Simulation summary

Crystal & Symmetry & Case & Theory & Remark & Result \\
\hline
rutile titanium dioxide & - & Ag substituting for Ti & r²SCAN with HSE06 band edges & - & highest stable charge q 1 e; minimum stable charge state -3 e \\
ceria (CeO2) & Fm-3m & Al on Ce's site & r²SCAN with HSE06 band edges & this method missed its lab check & highest stable charge q 3 e; minimum stable charge state -1 e \\
wurtzite CdS & P63mc & interstitial O & r²SCAN+rVV10 with HSE06 band edges & a lower state may be missing & highest stable charge q 1 e \\
ferroelectric LiNbO3 & R3c & S on O's site & DD-RSH-CAM & a further charge may be stable & highest stable charge q 6 e; minimum stable charge state 0.00 e \\
4H-silicon carbide & P6₃mc, #186 & Ti interstitial defect & HSE06 hybrid DFT & a lower state may be missing; a charge may not be stable; this method missed its lab check & highest stable charge q 4 e \\
indium arsenide & - & Sr substituting for In & HSE06 hybrid DFT & this method missed its lab check & highest stable charge q 0.00 e; minimum stable charge state -1 e \\
HZO & Cmmm, #65 & Gd substituting for Hf & DD-RSH-CAM & a lower state may be missing; the carriers may be the host's own; a charge may not be stable; a further charge may be stable; this method missed its lab check & highest stable charge q 1 e \\
tetragonal PTO & - & Cu substituting for Pb & HSE06 hybrid DFT & this method missed its lab check & highest stable charge q 1 e; minimum stable charge state -1 e \\